First-principles data

Crystal  Space group  Method  net magnetic moment μ [μB/atom]
NbFe3Al6  P4mm  r2SCAN meta-GGA  0.0